First-principles data

Within PBEsol on HSE06 geometries, N on O's site next to N on O's site in HfO2 (Pca21) (charge +1, spin 1/2, on the O site with 3 Hf at a mean 2.10 Å and the O site with 3 Hf at a mean 2.10 Å, about C1 symmetry) (remark: the electron may be partly the host's own) is found to have a net spin on all the Hf atoms of 0.10 electrons, a net spin on all the N atoms of 0.80 electrons and a net spin on all the O atoms of 0.11 electrons.